formula; case; method; remark; result
A-La2O3; missing oxygen atom paired with an aluminum atom occupying a lanthanum lattice site, charge -1, at a 4-fold site of O, C1 but nearly Cs symmetry, local vibrational mode: the highest of 2; RPBE at r2SCAN's lattice; its lab check passed, but had no case like this; mode frequency (harmonic) 553 cm⁻¹
clean Mo(110); "band of the Mo-N stretch of NH2 bonded to Mo and N (mixed with the skeletal bend at NH bonded to two Mo and N; antisymmetric Mo-N stretch of NH bonded to two Mo and N; one mode per cell) at the reacting site after the step N2H4 → NHNH2* + H* (N2H4 dissociates at a bond to H), 1.1 nm² surface cell"; r2SCAN+rVV10; "such values missed their lab check in r2SCAN+rVV10; the product may have lower forms"; "harmonic normal-mode frequency 405 cm⁻¹; harmonic wavenumber after deuteration (H → D) 369 cm⁻¹"
S vacancy with added Cl near the interface of amorphous Al2O3 on monolayer MoS2; at a depth of 1.5 Å in single-layer MoS2 from interface 1; HSE06+D3(BJ); "one site in one model; a broken-symmetry spin state; not checked against measurements"; "chlorine binding energy (positive when bound, relative to the free atom) for a charge-conserving reaction at q = -1 3.02 eV; chlorine binding energy (positive when bound, relative to the free atom) for a charge-conserving reaction at q = -2 2.62 eV"
α-cristobalite SiO2(101) with 4.9 single silanols per nm²; "band of the Si-O stretch of OH bonded to Si (the higher in wavenumber of 2 such; one mode per cell) at the reacting site after the step O-Ru(EtCp)* + N2H4 → O-Ru(NHNH2)* + EtCpH (earlier: Ru(EtCp)(dmpd) binds at O-H and loses dmpd as Hdmpd; dmpd = 2,4-dimethylpentadienyl), 1.6 nm² cell"; r2SCAN+rVV10; "not checked against measurements; the product may have lower forms"; integrated IR absorption intensity per cell, polarised along the surface normal 41 km/mol
pristine β-Ga2O3(010); "band of the antisymmetric C-H stretch of CH3 bonded to N (mixed with the C-H stretch of CH3 bonded to Si; the lower in wavenumber of 2 such; 2 modes per cell) at the reacting site after the step SiMe3(NMe2) → SiMe3* + NMe2*, 1.4 nm² surface cell"; r2SCAN+rVV10; "not checked against measurements; the product may have lower forms"; integrated IR absorption intensity per cell, polarised along the surface normal 10 km/mol
α-AlF3(01-12) with one added AlF3 unit; reaction Al(acnac)* + 2 F* → AlF2(acnac)(g) (acnac = 4-iminopent-2-en-2-olate) at the added Al atom (originally bonded to 5 F), 1.92 nm² cell; RPBE//r2SCAN+rVV10; "not checked against measurements; a state may be metastable"; energy change on desorption of the etch product 0.73 eV
baddeleyite-type HfO2; missing oxygen atom paired with a nitrogen atom occupying an oxygen lattice site, first O site 3-coordinate by Hf, mean 2.08 Å, second O site 3-coordinate by Hf, mean 2.08 Å, spin-only moments 1 μB (charge +2) and 0 μB (charge +1), charge +1 in a higher-lying local minimum; HSE06; "one charge is never the lowest (negative U); such energies were too low in their lab check"; "vertical emission energy for radiative electron capture at charge state +2 2.65 eV; vertical absorption energy for exciting an electron from the defect at charge +1 to the conduction band 5.05 eV"
TiN(100) surface, no adsorbates or surface termination groups; reaction TaCl5 → TaCl4* + Cl* (dissociative adsorption), 1.16 nm² supercell; RPBE//r2SCAN+rVV10; r2SCAN+rVV10 missed its lab check on barriers; "energy barrier measured from the adsorbed state 1.04 eV; apparent activation energy (TS relative to the separated reactants) -1.11 eV; reverse reaction barrier 0.87 eV"